CsSb₄O₆Cl (P6/mmm); r2SCAN+rVV10; energy of formation: -1.52 eV per atom
TaCo₈ (I4/mmm), without spin polarization; DFT (r2SCAN); energy of formation: 0.32 eV per atom
PbHgAu₄S₄ (C2); optB86b-vdW; energy of formation: -0.13 eV per atom
CsZr₂Se₆ (Immm); r2SCAN+rVV10; energy of formation: -1.38 eV per atom